Task: estimate the DD-r2SCAN result for vanadium incorporated on the La sublattice in hexagonal lanthanum(III) oxide (spin-polarized, total moment 3 μB at charge state -1 and 4 μB at charge state -2, not the lowest-energy structure but a metastable one at charge state -2) (remark: the host itself traps this carrier about as well).
Answer: E(-/2-) - E_VBM 5.43 eV and E_CBM - E(-/2-) 0.60 eV

Q: What does HSE06 give for the V(In)-F(O) associate in bixbyite indium sesquioxide (In site type: 6 × O at mean 2.19 Å, spin polarization 2 μB at q = +2 and 1 μB at q = +1) (remark: the same atoms are lower as another defect)?
A: The E(2+/+) - E_VBM is 0.60 eV and the E_CBM - E(2+/+) is 2.01 eV.

Q: What does r2SCAN give for an extra Ir atom in amorphous SiOₓ with x = 1.75 (averaged over cells with only the lowest-energy site of each counted) (remark: not checked against measurements; the glass is a bond-switching model; a charge between them is left out, as it didn't stay on the guest; inside a band)?
A: The E(3+/+) - E_VBM is -0.14 eV.

Q: What does r2SCAN give for the Sb(In) defect in cubic indium monophosphide [F-43m, no. 216] (total magnetic moment 0 μB for q = +2 and 1 μB for q = +1) (remark: this method missed its lab check)?
A: The E(2+/+) - E_VBM is 0.55 eV and the E_CBM - E(2+/+) is 0.48 eV.

Q: What does HSE06 give for Li on Hf's site in HfZrO4 [P21] (an ordered alloy) (remark: a charge may not be stable; the host's gap may be too narrow)?
A: The E(+/0) - E_VBM is 1.04 eV, the E_CBM - E(+/0) is 4.70 eV, the E(0/-) - E_VBM is 1.19 eV and the E_CBM - E(0/-) is 4.55 eV.

Q: What does DD-r2SCAN give for the Zr(Hf)-S(O) associate in baddeleyite-type hafnium dioxide (most stable configuration of each charge state) (remark: its two charges lie on unlike sites or axes; not checked against measurements)?
A: The E(2+/0) - E_VBM is 2.40 eV, the pressure coefficient of the (+2/0) transition level relative to the valence band maximum is -10 meV/GPa and the rate of change with pressure of EC − ET for the (+2/0) level is 17 meV/GPa.

Task: estimate the DD-RSH-CAM result for the Ru(Sc) defect in C-type scandium(III) oxide (8a site, CN = 6 (O), d_avg = 2.12 Å) (remark: less sure for a partly filled d or f shell; the host's gap may be too wide).
Answer: E(2+/+) - E_VBM 2.35 eV, E_CBM - E(2+/+) 4.93 eV, E(+/0) - E_VBM 3.51 eV, E_CBM - E(+/0) 3.77 eV, E(0/-) - E_VBM 4.60 eV and E_CBM - E(0/-) 2.67 eV

Q: What does r2SCAN with HSE06 band edges give for the Au(Al) defect in ordered Ga0.25Al0.75P [P-43m, no. 215] (alloy with an ordered atomic arrangement) (remark: spin-orbit coupling matters here, and is left out; less sure for a partly filled d or f shell)?
A: The E(+/0) - E_VBM is 0.35 eV, the E_CBM - E(+/0) is 1.95 eV, the E(0/-) - E_VBM is 1.04 eV, the E_CBM - E(0/-) is 1.27 eV, the E(-/2-) - E_VBM is 1.50 eV and the E_CBM - E(-/2-) is 0.81 eV.

Task: estimate the DD-RSH-CAM result for the Li(Zn) defect in dizinc stannate [P4_122, no. 91] (4a site, CN = 6 (O), d_avg = 2.12 Å) (remark: the carriers may be the host's own; a charge may not be stable; the host's gap may be too wide; this method missed its lab check).
Answer: E(+/0) - E_VBM 1.55 eV and E_CBM - E(+/0) 3.23 eV

Q: What does HSE06 give for Au on Ba's site in tetragonal BaTiO3 [P4mm] (remark: the perfect host is probably unstable at 0 K; spin-orbit coupling matters here, and is left out; less sure for a partly filled d or f shell; the host's gap is unsure)?
A: The E(+/-) - E_VBM is 1.92 eV and the E_CBM - E(+/-) is 1.43 eV.

Task: estimate the HISS result for the Cu(Ti) defect in anatase (titanium(IV) oxide) (total magnetic moment 3 μB for q = 0 and 2 μB for q = -1) (remark: the same atoms are lower as another defect; the host itself traps this carrier about as well; this method missed its lab check).
Answer: E(0/-) - E_VBM 1.38 eV and E_CBM - E(0/-) 3.08 eV

Q: What does DD-r2SCAN give for the Ni(Mg) defect in B1 magnesium monoxide (most stable configuration of each charge state) (remark: not checked against measurements)?
A: The E(+/0) - E_VBM is 1.51 eV, the pressure coefficient of the (+1/0) transition level relative to the valence band maximum is 10 meV/GPa and the rate of change with pressure of EC − ET for the (+1/0) level is 55 meV/GPa.